| compound | case | functional | remark | ⁶⁷Zn quadrupole coupling C_Q (eQV_zz/h) [MHz] |
|---|---|---|---|---|
| amorphous 1:3:6 indium-gallium-zinc oxide | Zn atom (bonded to 4 O; 3.52 Å from the defect) at an O vacancy (charge 0; the missing O was bonded to 2 Ga and 2 Zn; nearest metals Ga at 1.4 Å, Ga at 1.6 Å, Zn at 2.1 Å, Zn at 2.5 Å and Zn at 3.3 Å) | HSE06 on r²SCAN geometries | such values missed their lab check; a learned potential made the glass | 22.3 |